Compound  System  Method  Remark  Result
amorphous WO3  one H2 molecule  PBE0-D3(BJ) on r²SCAN+rVV10 geometries  not checked against measurements; a learned potential made the glass; its cells are open ones, with large voids; in some cells a structure isn't fully relaxed  binding energy at the deepest site in the host (free gas as zero, negative if bound, median across 3 cells) -0.14 eV
a-Al₂O₃  one triplet O2 molecule  PBE0-D3(BJ) on r²SCAN+rVV10 geometries  not checked against measurements; a learned potential made the glass; the search can miss sites where the gas takes an electron or reacts  binding energy at the deepest site in the host (free gas as zero, negative if bound, median across 5 cells) 0.72 eV
amorphous Si₅₂N₅₆H₁₆ (a model of Si-rich SiN:H at 13 at.% H concentration)  one triplet O2 molecule  PBE0-D3(BJ) on r²SCAN+rVV10 geometries  not checked against measurements; the glass is a bond-switching model; the search can miss sites where the gas takes an electron or reacts  binding energy at the deepest site in the host (free gas as zero, negative if bound, median across 5 cells) -0.04 eV
borosilicate glass (BSG) with 4 B atoms per 15 Si atoms (Si₃₀B₈O₇₂ cell)  one CO2 molecule  rev-vdW-DF2 on r²SCAN+rVV10 geometries  not checked against measurements; the glass is a bond-switching model; in some cells a lower site may be missing  binding energy at the deepest site in the host (free gas as zero, negative if bound, median across 5 cells) -0.39 eV
a-Na₂Si₂O₅  one triplet O2 molecule  r²SCAN+rVV10  not checked against measurements; a learned potential made the glass; the search can miss sites where the gas takes an electron or reacts  binding energy at the deepest site in the host (free gas as zero, negative if bound, median across 5 cells) -0.15 eV; energy of solution from the free gas into the most stable site, zero-point energy included (negative if bound, median of 5 simulation cells) -0.11 eV
a-As₂Se₃  one CH4 molecule  r²SCAN+rVV10  not checked against measurements; a learned potential made the glass  binding energy at the deepest site in the host (free gas as zero, negative if bound, median across 5 cells) -0.12 eV; energy of solution from the free gas into the most stable site, zero-point energy included (negative if bound, median of 5 simulation cells) -0.07 eV